DFT results

Crystal & Symmetry & Case & Theory & Remark & Result \\
\hline
Li4CaPbP2H2 & C2/m & 2 + 2 superlattice & DFT-PBEsol & - & formation energy per atom -0.5 eV atom⁻¹ \\
ZnSiSbAs & C2 & 3 + 3 superlattice & DFT-HSE06 & - & calculated VBM–CBM gap 1.1 eV \\
SrCaMg4In2O2 & P4/mmm & 2 + 2 superlattice & AM05 & - & calculated VBM–CBM gap 0.0 eV \\
SrCaMo2O8 & P-1 & 2 + 2 superlattice & DFT-PBEsol & - & electron effective mass m* 2.48 m0 \\
Ti-Ta-Ru-Co compound TiTaRuCo$_3$ & R3m & - & DFT-PBEsol & - & density of states within about 0.4 eV of the Fermi energy 1.386 states/eV per atom \\
PbZnSeTe & - & sheet, two layers, turned 180°, Se over Zn & rVV10 & doubtful & IP 5.3 eV \\
Ce2IrPtSi2 & Imm2 & 1 + 1 superlattice & DFT-PBEsol & - & density of states within about 0.4 eV of the Fermi energy 2.432 states/eV per atom \\
nickel tin nitride (NiSnN$_2$) & I-42d & - & PBEsol+DMFT & - & calculated VBM–CBM gap 0.0 eV \\